Simulation summary

With r²SCAN, we obtain for ordered Ta0.5Nb0.5C in No. 123 a near-Fermi-level density of states (DOS, window half-width ≈ 0.4 eV) of 0.326 states/eV per atom and an energy relative to the R-3m ordering of 3.705 meV/atom.

Calculations on TaWMo2Se8 in No. 8 with PBE+D3(BJ) (remark: doubtful) yield a near-Fermi-level density of states (DOS, window half-width ≈ 0.4 eV) of 0.273 states/eV per atom.

With RPBE, we obtain for TaSiC2 in No. 156 (ordered P3m1 structure with 38% unlike-atom pairs) a near-Fermi-level density of states (DOS, window half-width ≈ 0.4 eV) of 0.308 states/eV per atom.

Calculations on NbWHf2O8 in Pm with r²SCAN yield a near-Fermi-level density of states (DOS, window half-width ≈ 0.4 eV) of 0.360 states/eV per atom.

With GGA-PBE, we obtain for RuCoIr2Si8 in No. 10 (at 2.5 GPa) a near-Fermi-level density of states (DOS, window half-width ≈ 0.4 eV) of 0.427 states/eV per atom.

Calculations on Ta2WMoSe8 in No. 25 (+3.6% (010) biaxial strain, out-of-plane dimension fixed) with PBE+D3(BJ) (remark: doubtful) yield a near-Fermi-level density of states (DOS, window half-width ≈ 0.4 eV) of 0.465 states/eV per atom.

Calculations on Ca2In in Pnma (+1% biaxial strain in the (001) plane) with GGA-PBEsol yield a near-Fermi-level density of states (DOS, window half-width ≈ 0.4 eV) of 0.785 states/eV per atom, an E_strained − E_unstrained of 0.962 meV/atom and a direction-averaged in-plane stress σip (positive for tension) of 0.588 GPa.

Calculations on TiTaAl4 in Imma (+1.6% biaxial strain in the (100) plane) with GGA-PBEsol yield a near-Fermi-level density of states (DOS, window half-width ≈ 0.4 eV) of 0.488 states/eV per atom, an E_strained − E_unstrained of 5.723 meV/atom and a direction-averaged in-plane stress σip (positive for tension) of 3.631 GPa.

With LDA, we obtain for Nb2VN3 in No. 187 ((0001) in-plane biaxial strain of +3.6%) a near-Fermi-level density of states (DOS, window half-width ≈ 0.4 eV) of 0.277 states/eV per atom.

Calculations on TiAl2NbCo8 in P3m1 with LDA yield a near-Fermi-level density of states (DOS, window half-width ≈ 0.4 eV) of 1.237 states/eV per atom, a spin polarization ratio near the Fermi energy of -11.94 % and a highest spin magnetic moment among all atomic sites of 0.480 μ_B.

With WC, we obtain for PdPt2Co3O6 in C2/m (at 4 GPa) a near-Fermi-level density of states (DOS, window half-width ≈ 0.4 eV) of 0.274 states/eV per atom.

Calculations on ordered Hf0.25Ti0.75N in No. 12 with GGA-PBE yield a near-Fermi-level density of states (DOS, window half-width ≈ 0.4 eV) of 0.395 states/eV per atom.

With GFN1-xTB (tight binding), we obtain for ordered Ge0.5Si4.5C in No. 156 (+2.25% (0001) biaxial strain, out-of-plane dimension fixed) a near-Fermi-level density of states (DOS, window half-width ≈ 0.4 eV) of 0.071 states/eV per atom, an E_strained − E_unstrained of 13.14 meV/atom and a direction-averaged in-plane stress σip (positive for tension) of 5.178 GPa.

With LDA, we obtain for Cr2WMoN4 in No. 164 (ordered P3m1 structure with 18% unlike-atom pairs) a near-Fermi-level density of states (DOS, window half-width ≈ 0.4 eV) of 0.630 states/eV per atom.

With PBE+D3(BJ), we obtain for CoZnAsCl in Cm (remark: not the ground state; doubtful) a near-Fermi-level density of states (DOS, window half-width ≈ 0.4 eV) of 0.594 states/eV per atom.

With GGA-PBE, we obtain for Pd5Al3 in Pbam (+1.5% biaxial strain in the (010) plane) a near-Fermi-level density of states (DOS, window half-width ≈ 0.4 eV) of 0.329 states/eV per atom.

Calculations on MgCr6Al2GaAs3 in No. 187 with LDA yield a near-Fermi-level density of states (DOS, window half-width ≈ 0.4 eV) of 0.741 states/eV per atom.

With GGA-PBE, we obtain for Co2PtNiP2 in P-62m a near-Fermi-level density of states (DOS, window half-width ≈ 0.4 eV) of 0.561 states/eV per atom.

With optB88-vdW, we obtain for B2NAs in No. 6 (+4.5% shear deformation between [001] and [010]) a near-Fermi-level density of states (DOS, window half-width ≈ 0.4 eV) of 0.112 states/eV per atom.

Calculations on PtHgIn in P3m1 (P3m1 order with 67% unlike pairs) with optB88-vdW yield a near-Fermi-level density of states (DOS, window half-width ≈ 0.4 eV) of 0.415 states/eV per atom.

Calculations on ZrTiGe2Se8 in Immm with GGA-PBE yield a near-Fermi-level density of states (DOS, window half-width ≈ 0.4 eV) of 0.447 states/eV per atom.

With GGA-PBE, we obtain for pyrite-type FeTe2 in Pa-3 (remark: doubtful: the average over energy may be far from the value at the Fermi level itself, and can even change the other way) a near-Fermi-level density of states (DOS, window half-width ≈ 0.4 eV) of 0.337 states/eV per atom.

Calculations on Co4B3 in No. 15 (at 5 GPa) with r²SCAN yield a near-Fermi-level density of states (DOS, window half-width ≈ 0.4 eV) of 0.760 states/eV per atom, a spin polarization ratio near the Fermi energy of -52.70 % and a highest spin magnetic moment among all atomic sites of 1.022 μ_B.

Calculations on Sr3ZrMoO7 in No. 107 with GGA-PBE (remark: doubtful) yield a near-Fermi-level density of states (DOS, window half-width ≈ 0.4 eV) of 0.209 states/eV per atom, a spin polarization ratio near the Fermi energy of 27.61 % and a highest spin magnetic moment among all atomic sites of 1.026 μ_B.

With r²SCAN, we obtain for Ru3Ni5Ge2Si2 in No. 156 a near-Fermi-level density of states (DOS, window half-width ≈ 0.4 eV) of 0.589 states/eV per atom.

Calculations on InAl3NAs3 in No. 8 with optB88-vdW yield a near-Fermi-level density of states (DOS, window half-width ≈ 0.4 eV) of 0.055 states/eV per atom.

Calculations on WVS4 in No. 164 ((0001) in-plane biaxial strain of +2%) with LDA yield a near-Fermi-level density of states (DOS, window half-width ≈ 0.4 eV) of 0.399 states/eV per atom and a highest spin magnetic moment among all atomic sites of 0.020 μ_B.

Calculations on MoVSe4 in No. 7 with SCAN yield a near-Fermi-level density of states (DOS, window half-width ≈ 0.4 eV) of 0.594 states/eV per atom, a spin polarization ratio near the Fermi energy of 24.90 % and a highest spin magnetic moment among all atomic sites of 1.723 μ_B.

Calculations on NbZr3O8 in No. 47 with GGA-PBE (remark: doubtful) yield a near-Fermi-level density of states (DOS, window half-width ≈ 0.4 eV) of 0.329 states/eV per atom.

With GGA-PBEsol, we obtain for Sn2Ge3Pb7 in No. 156 a near-Fermi-level density of states (DOS, window half-width ≈ 0.4 eV) of 0.336 states/eV per atom.

Calculations on CrNbN2 in No. 123 (FM spin arrangement) with AM05 yield a near-Fermi-level density of states (DOS, window half-width ≈ 0.4 eV) of 0.485 states/eV per atom, a spin polarization ratio near the Fermi energy of 7.14 % and a highest spin magnetic moment among all atomic sites of 2.199 μ_B.

Calculations on BaMo6S8 in R-3 with GGA-PBEsol (remark: doubtful) yield a near-Fermi-level density of states (DOS, window half-width ≈ 0.4 eV) of 0.477 states/eV per atom.